Simulation summary

r²SCAN gives a Ga atom (bonded to 5 O; 3.86 Å from the defect) at an O vacancy holding one H (charge +1; as H on metal; the missing O was bonded to 1 In, 1 Ga and 1 Zn; nearest metals In at 1.9 Å, Ga at 2.3 Å, Zn at 2.4 Å, In at 2.8 Å and In at 3.4 Å) in amorphous InGaZnO4 (remark: such values missed their lab check; a learned potential made the glass) a ⁷¹Ga quadrupole coupling C_Q (eQV_zz/h) of -20.7 MHz and a quadrupolar asymmetry of 0.88. transition-state theory on rev-vdW-DF2//r²SCAN+rVV10 predicts that the reaction C6H4N3* + H* → benzotriazole at a full inhibitor layer of benzotriazole (bound by benzotriazole + OH* → C6H4N3* + H2O; 2.1 per nm²) on a-SiO$_{2}$ with an OH site density of 4.1 sites/nm² (1.45 nm² periodic slab model) (remark: r2SCAN+rVV10 missed its lab check on layers' densities and losses; one patch of a glass that a learned potential made; the saddle covers only part of the step; the slab has a lower form) has an Arrhenius activation energy in the forward direction at 250 °C of 1.67 eV and a log10[k₊ (s⁻¹)] for the forward reaction at 250 °C of -3.2.